Simulation summary

Gd3FeO6 [Cmc21, no. 36] | r2SCAN+U | effective density of states for holes at T = 300 K 5.7e+20 cm^-3 | VB1–VB2 splitting in the spin channel of the VBM 0.00 eV | energy offset to the valence-band maximum of the other spin channel 0.00 eV
La3Pd2In3 [C2/m, no. 12] | r2SCAN | Pd–In nearest-neighbor distance 2.76 Å | La–Pd nearest-neighbor distance 2.85 Å | La–In nearest-neighbor distance 3.33 Å | shortest In–In distance 3.50 Å
MgGaAlTe4 [I-4, no. 82] | r2SCAN+rVV10 | per-atom electron population of the occupied Ga(4s) states 1.1 | band center ε_4s − E_VBM of occupied Ga states -6.70 eV | per-atom electron population of the occupied Ga(4p) states 1.9 | per-atom electron population of the occupied Al(3p) states 1.8 | per-atom electron population of the occupied Te(5s) states 1.7 | band center ε_5s − E_VBM of occupied Te states -10.59 eV
HgCdTe2 [P-4m2, no. 115] | r2SCAN+rVV10 | density of states effective mass for electrons 0.033 m0 | N_c at 300 K 1.5e+17 cm^-3 | gap to the next-higher conduction band 2.16 eV | effective mass (holes) 0.53 m0 | m*_DOS,h 1.4 m0 | effective density of states for holes at T = 300 K 3.9e+19 cm^-3
TlAlPo2 [I4/mcm] | r2SCAN+rVV10 | ΔH_f -0.35 eV atom⁻¹
PbSe2 [Pa-3] | r2SCAN+rVV10 | rate of change of the band gap with pressure -62.2 meV/GPa | calculated derivative of the band gap with respect to ln V 2.70 eV | calculated a_V (lowest direct gap) 1.91 eV | bulk modulus −V(∂P/∂V) 43.4 GPa
SrNi2F8 [C2, no. 5] | r2SCAN+U | electron effective mass in a direction tilted 7 degrees from the a axis 2.3 m0 | effective electron mass at 7° to the ab-plane normal 7.3 m0 | effective mass of electrons along the crystallographic b axis 8.5 m0
Ti2Se3 [P21/m, no. 11] | r2SCAN | ⟨V_Bader⟩(Ti) 10.3 Å³ | ⟨V_Bader⟩(Se) 27.8 Å³
SrHCl3 [P21/c, no. 14] | r2SCAN | hole band mass in a direction inclined at 17° to [100] 3.6 m0 | hole effective mass along b 5.3 m0 | hole mass 17° off the ab-plane normal 6.1 m0
Zr5HgIn4 [P4/mmm] | r2SCAN | CIELAB lightness L* 73 | color coordinate a* 2 | color parameter b* 0.00 | C*_ab 2
KFeCl2F [P4/mmm, no. 123] | r2SCAN+U | largest local spin moment inside an integration sphere 3.38 μB
ZrTiS4 [P-3m1, no. 164] | r2SCAN+rVV10 shifted to the HSE06 gap | static index of refraction (electronic only) 3.23 | high-frequency dielectric constant 10.4 | real refractive index (589 nm) 3.74 | Δn (long-wavelength limit) 0.602 | optical anisotropy Δn (589 nm) 0.303 | direct absorption onset at α = 1 μm⁻¹ 1.39 eV